DFT-PBEsol predicts that K2Y2SeS3 (Cm, no. 8) (remark: doubtful: it relaxed to a cell whose proportions differ from the given one's by over 8%) has a static permittivity of 12.5.

DFT-PBEsol gives BeZn3Te4 (P-43m, no. 215) ((111) plane strained biaxially by +1.5%) a static permittivity of 11.0.

DFT (r2SCAN) predicts that Ca4NSbTe (Cmcm) has a static permittivity of 17.5.

DFT (r2SCAN) predicts that Hf3Ge3N8 (R-3m, no. 166) has a static permittivity of 24.1.